| Compound | Space group | System | Functional | Remark | Result | measured |
|---|---|---|---|---|---|---|
| Sr2AuSb | Fm-3m | face: (1 1 0) | a search for surface states (r2SCAN) | - | calculated part of the gap that surface states fill 0.16 eV; calculated reach of filled surface states into the gap 0.03 eV; calculated reach of empty surface states into the gap 0.13 eV | - |
| Ca2Pd3Au4 | Fmmm | (001) surface | r²SCAN | - | surface energy 0.96 J/m² | - |
| Mn2ScO6 | P-31m | - | r²SCAN | - | shear modulus 80 GPa; Young's modulus 210 GPa | - |
| PtGe7Te16 | I-4 | - | r2SCAN+rVV10 | - | net magnetic moment 0.00 μB per atom | - |
| (331)-oriented Y15Au16Sb surface | Fm-3m | - | r²SCAN | - | surface energy 1.07 J/m² | - |
| ordered Cd0.75Zn0.25Se | I-42m | - | r2SCAN+rVV10 | - | volume 26.8 Å³ per atom | - |
| Ba2CdGe2O7 | P-42_1m | - | r2SCAN+rVV10 | - | formation energy -2.33 eV per atom | - |
| Cu2PtGa | P4/mmm | - | r²SCAN | - | density 12.38 g/cm³; energy above competing phases 19 meV/atom; cohesive energy 4.41 eV/atom; states at Fermi level 0.42 per eV per atom | - |
| AgBiTe2 | R-3m | - | r²SCAN | without spin-orbit coupling | calculated band gap 0.12 eV | AgBiTe2 (rocksalt (B1), Fm-3m): band gap 0.3 eV |
| (110)-oriented Zr4CuGe surface | I422 | - | r²SCAN | - | surface energy 1.95 J/m² | - |
| Cu16Zn8Sn7RuS32 | Cm | - | r2SCANh | - | density 4.62 g/cm³; energy above competing phases 31 meV/atom | - |
| ZrTiCu | I4mm | - | r²SCAN | - | shear modulus 53 GPa; Young's modulus 138 GPa | - |
| (110)-oriented Ni5Si2 surface | Cccm | - | r²SCAN | - | adsorption energy of whole H2O in r2SCAN -0.68 eV | - |
| Cu2HgGeSeS3 | Cm | - | r2SCANh | - | net magnetic moment 0.00 μB per atom | - |
| Fe5Ga | Cmmm | B interstitial defect (B(i)) | r²SCAN | - | binding energy of one added B atom -0.74 eV; volume that one added B atom takes up 8.1 Å³; change of the cell's net moment with one B atom added -1.63 μB | - |
| MnPt7 | Fm-3m | - | r²SCAN | - | bulk modulus 249 GPa | - |
| (10-1)-oriented Sc3CO2 surface | C2/m | - | r²SCAN | - | work function 1.71 eV | - |
| Ti2TaSe4 | C2/m | - | r²SCAN | the magnetic order is undecided | largest atomic moment 0.45 μB; magnetisation 0.07 T; size of the spin polarisation at Fermi level 7 %; lead of parallel spins over the best other order -2 meV per magnetic atom | - |
| Zn2SiS4 | I-4 | - | r2SCAN+rVV10 | - | calculated least direct gap 3.29 eV | - |
| Ti8N5 | P-4m2 | dilute La solute | GGA-PBEsol | - | heat of solution of La 2.91 eV; heat of solution of La at saturation 2.91 eV; change of volume by one atom of La 12.3 Å³ | - |
| Ba4Fe4O11 | P1 | (100) surface | r²SCAN | may be polar | surface energy 0.93 J/m² | - |
| (111)-oriented Be15GaSn16P32 surface | P-4 | - | r²SCAN | - | surface energy 0.92 J/m² | - |
| ordered ZnTe0.25Se0.75 | I-42m | - | G0W0 with spin-orbit coupling | - | calculated band gap 2.37 eV | - |
| Sc4Zr3O12 | P-1 | - | r2SCAN+rVV10 | - | bulk modulus 197 GPa | - |
| La3HfSb5 | P6_3/mcm | - | r2SCAN+rVV10 | - | net magnetic moment 0.00 μB per atom | - |
| Ba3Nb4O12 | Im-3m | (411) surface | r²SCAN | - | surface energy 1.11 J/m² | - |
| CsK2ScV2O8 | P-3m1 | - | r²SCAN | - | density 3.59 g/cm³; energy above competing phases -21 meV/atom; cohesive energy 5.55 eV/atom | - |
| RhGeTe | Pbca | - | r2SCAN+rVV10 | - | bulk modulus 124 GPa | - |
| Ti5In2C3 | R-3m | - | r²SCAN | - | elongation of the equilibrium shape 1; flatness of the equilibrium shape 1.01; share of the equilibrium shape on its main form of face 38.4 %; mean surface energy of the equilibrium shape 1.96 J/m²; formation energy of a 5 nm particle -0.623 eV per atom; sphericity of the equilibrium shape 0.91 | - |
| Li5ScO4 | Pbca | ion: Cu, by: interstitial, directions: 1 | r2SCAN (on a learned potential's structures, which DFT didn't relax again where its forces were small, with any size correction from that potential's own relaxations) | - | migration barrier for interstitial Cu along the easiest path 0.779 eV | - |
| ThIrGa | P-62m | - | r²SCAN | - | density 13.31 g/cm³; energy above competing phases -56 meV/atom; cohesive energy 6.29 eV/atom; states at Fermi level 0.57 per eV per atom | - |
| orthoferrite SmFeO3 | Pnma | - | r2SCAN+U | 4f moments left out | net magnetic moment 0.00 μB per atom | saturation moment per atom 0.0082 μB (orthoferrite, in a saturating field, weak ferromagnetic moment of canted antiferromagnet) |